formula; system; theory; remark; optical effective mass m*_opt from rigidly filling the undoped host's conduction band with as many electrons [m0]; unscreened plasmon energy of the undoped host at matched electron density in the rigid-band approximation (RBA) [eV]
F-substituted cubic SrTiO3 (Pm-3m) ([F] = 6.2×10²⁰ cm⁻³, 1.23% of O sites); periodic charge-neutral doping, pristine r2SCAN lattice constants, SOC not included; LAK on r²SCAN geometries; "the same calculation in HSE06 missed its lab check; forms that distort the whole host were lower"; 0.748; 1.07